Computed values

According to HISS, neutral Cu on the Rh site (11-fold site) in CuRh2Sn2 (Pmma) (30-atom cell) has a mean density of states in a window of roughly ±0.4 eV centred on EF of 0.302 states/eV per atom.

According to HISS, Li on the Na site in NaLaTl2I6 (R3) (1 in 4) has a calculated largest Eg near the Fermi energy of 4.367 eV and a calculated highest occupied to lowest unoccupied eigenvalue gap of 4.367 eV.

At the DFT (r2SCAN) level, neutral Hg on the Zn site in CdHg2ZnTe4 (R3m) (32-atom cell) shows an average outward relaxation of the first-neighbor shell around the defect of 0.134 angstrom and a maximum atomic displacement in the host lattice of 0.154 angstrom.

At the hybrid DFT (HSE06) level, La3Pd2CuAl3 (P-62m) shows a mean density of states in a window of roughly ±0.2 eV centred on EF of 0.465 states/eV per atom.

According to DSH, the neutral Zr vacancy in HZO (HfZrO4) (I41md) (48-atom cell) (remark: doubtful) has a calculated largest Eg near the Fermi energy of 3.821 eV.

According to DFT (r2SCAN), Nb3VB4 (Pc) has a mean density of states in a window of roughly ±0.4 eV centred on EF of 0.292 states/eV per atom and a formation energy referenced to the I41/amd phases of VB and NbB of 47.06 meV atom⁻¹.

At the hybrid DFT (HSE06) level, Pd on the Ni site (site 2 of 2) in MgNi2SbO6 (R3) (1 in 8) shows a mean density of states in a window of roughly ±0.4 eV centred on EF of 0.111 states/eV per atom, a spin polarisation of the electronic states near the Fermi level of 100 %, a net spin magnetic moment per cell of 12 μB and a largest atomic spin magnetic moment of 1.620 μB.

At the DFT (r2SCAN) level, the (100) surface of Co2Pt3Ni4 (C2/m) (10.4 Å film) shows a calculated electronic band gap of 0.00 eV.

At the DFT (r2SCAN) level, Y3InN2 (P63/mmc) shows a mean density of states in a window of roughly ±0.4 eV centred on EF of 0.340 states/eV per atom.

At the hybrid DFT (HSE06) level, a neutral H vacancy (site 2 of 2) in BaH4P2O8 (Pccn) (60-atom cell, from the pure elements) (remark: doubtful: it includes the strain energy of another functional's geometry) shows an energy of formation of 3.24 eV.

At the hybrid DFT (HSE06) level, Al2Te5 (Cmc21) shows a calculated electronic band gap of 1.58 eV.

According to hybrid DFT (HSE06), the (001) surface of LaTiO3 (C2/m) (11.7 Å film) has an ionisation energy of 2.72 eV.

At the PET-OMAD-S (machine-learned potential) level, a (101)-oriented surface of NiAlNO (P4/nmm) (6.3 Å film) shows a surface energy per unit area of 0.81 J/m^2.

According to DFT (PBEsol), RbTl3La2In2O8 (C2/m) has an electron effective mass of 0.20 m0.

At the DFT (LDA) level, Cu4Mg2SiGeSe4S4 (Amm2) (remark: doubtful: it includes the strain energy of another functional's geometry) shows a ΔEf of -0.58 eV per atom.

According to DFT (PBEsol), a (001)-oriented surface of wilkmanite (trinickel tetraselenide) (5.3 Å film) has a WF of 5.18 eV.

According to TPSSh, FeGe2 (P42/mnm) has a volume per atom of 15.8 Å³ per atom.

At the HISS level, a (10-10) surface slab of Mo2GaC (about 8 Å thick, with In for the outermost Ga) shows a mean density of states in a window of roughly ±0.2 eV centred on EF of 0.489 states/eV per atom.

According to DD-r2SCANH, P on the O site (site 1 of 7) in Y3TaO7 (P-1) (1 in 28) has a calculated largest Eg near the Fermi energy of 2.765 eV, a calculated highest occupied to lowest unoccupied eigenvalue gap of 2.765 eV, a net spin magnetic moment per cell of 1 μB and a largest atomic spin magnetic moment of 0.509 μB.

According to DFT (PBEsol), Ti8MnFe5Pd2 (I4/mmm) has a magnetic moment of 0.01 μB per atom.

According to optB86b-vdW, Ir2Co2NiAl5 (P2/m) (remark: doubtful: it includes the strain energy of another functional's geometry) has a ΔEf of -0.75 eV per atom.

According to hybrid DFT (HSE06), a (100)-oriented surface of BaLaNiRuO6 (I-4) (5.5 Å film) has a mean NN distance of 1.988 angstrom, a slab thickness d between the centres of the outermost atoms of 4.864 angstrom and a minimum distance between any two atoms of 1.845 angstrom.

At the DFT (r2SCAN) level, La3Te2S (P-3m1) shows an a of 4.401 angstrom and a cell length c of 11.14 angstrom.

According to TASK, a 2D sheet of Sn2Pt2SSe7 (Cm) (2 layers) (remark: doubtful) has a conduction band minimum below the vacuum level of 4.53 eV.

According to r2SCAN+SOC, a (001)-oriented surface of CaPt4Ge2 (P42/mnm) (3.9 Å film) has a WF of 4.19 eV.

According to DFT (r2SCAN), a (110) surface slab of TiV5 (about 14 Å thick ({211} on the underlying cubic axes), with Nb for the outermost V) has a mean density of states in a window of roughly ±0.2 eV centred on EF of 1.362 states/eV per atom.

At the PET-MAD-S 1.6 (machine-learned potential) level, a neutral As vacancy in Cs4AsI (R-3m) (24-atom cell, from the pure elements) shows an energy of formation of 2.40 eV.

At the DFT (r2SCAN) level, a neutral La vacancy (next to 5 Cl and 1 In) in La4InCl5 (C2/m) (30-atom cell) shows a mean density of states in a window of roughly ±0.4 eV centred on EF of 0.535 states/eV per atom.

According to vdW-DF-cx, LaZnF5 (C2/c) has a calculated largest Eg near the Fermi energy of 5.638 eV and a calculated highest occupied to lowest unoccupied eigenvalue gap of 5.638 eV.

At the MS-PBEl level, Sn on the In site (site 4 of 8) in In4P3As (P3m1) (1 in 24) (remark: doubtful) shows a net spin magnetic moment per cell of 0.494 μB and a largest atomic spin magnetic moment of 0.081 μB.

According to HSE06+D3(BJ), a neutral native S interstitial in In8Te4Se3S (P3m1) (48-atom cell, from the pure elements) (remark: doubtful: it includes the strain energy of another functional's geometry) has an energy of formation of -0.56 eV.

According to RS-DDH, the neutral Ge vacancy in K2BeGeTe4 (I-4) (32-atom cell) has a calculated largest Eg near the Fermi energy of 1.810 eV and a calculated highest occupied to lowest unoccupied eigenvalue gap of 1.810 eV.